Computed values

Task: estimate the DD-PBE0 on r2SCAN+rVV10 geometries result for rutile TiO2 with 4 Ti replaced by Sc and 4 by Ta in a supercell of 8 formula units (lowest-energy configuration found, relaxed to zero stress, space group P-421m) (remark: not checked against measurements).
Answer: computed band gap Eg 4.94 eV